Simulation summary

ordered In0.6Al0.4P0.4As0.6 in Imm2, (100) slab, 8.2-Å-thick slab | PET-OMat-S+D3(BJ) (machine-learned potential) | surface energy σ: 0.80 J m⁻²
Y6CSe3S2 in C2/m, (010) slab, 11.6-Å-thick slab | PBEsol | surface energy σ: 1.02 J m⁻²
Cr2V in I4/mmm, (001) slab, 17.2-Å-thick slab | PBEsol | surface energy σ: 3.86 J m⁻²
Zn2MgSrF8 in Cmmm, (100) slab, 10.1-Å-thick slab | rVV10 (remark: doubtful: it includes the strain energy of another functional's geometry) | surface energy σ: 0.73 J m⁻²